Simulation summary

Ir1 Si2 V1 (Pmc21, orthorhombic), (001) biaxial strain, ε = -1% | PET-MAD-S 1.6 (machine-learned potential) | energy relative to the unstrained structure 2.014 meV/atom | avg. in-plane stress (+ = tension) -1.967 GPa
Al2 C3 N3 Nb8 (P-3m1, trigonal), uniaxial strain ε = +0.75% along [0001] | MACE-MPA-0 (machine-learned potential) | energy relative to the unstrained structure 0.472 meV/atom | axial stress under uniaxial loading (tensile positive) 1.533 GPa